TiPBr (P-6m2), under biaxial strain of +0.75% in the (0001) plane by rVV10 → unit-cell edge length a 3.712 Å, lattice parameter c 11.95 Å, ρ 3.698 g/cm³, nearest-neighbor distance averaged over all atoms 2.536 Å, smallest first-neighbour distance of bromine 2.708 Å, longest Br bond length in the first coordination shell 2.708 Å
Zn2HgSeTe2 (P3m1), under an applied pressure of 6 GPa by GGA-PBEsol → unit-cell edge length a 4.145 Å, lattice parameter c 10.33 Å, ρ 7.189 g/cm³, nearest-neighbor distance averaged over all atoms 2.514 Å, smallest first-neighbour distance of mercury 2.551 Å, longest Hg bond length in the first coordination shell 2.698 Å
Ag2ZnIn2S5 (P3m1), +3% biaxial strain in the (0001) plane by PBE+D3(BJ) → unit-cell edge length a 4.080 Å, lattice parameter c 34.70 Å, ρ 4.455 g/cm³, nearest-neighbor distance averaged over all atoms 2.439 Å, smallest first-neighbour distance of silver 2.398 Å, longest Ag bond length in the first coordination shell 2.672 Å
cobalt (Fd-3m) by GGA-PBEsol → unit-cell edge length a 6.403 Å, ρ 8.945 g/cm³, nearest-neighbor distance averaged over all atoms 2.394 Å [expt.: Co (ε, hexagonal, P63/mmc): density 8.85 g/cm³]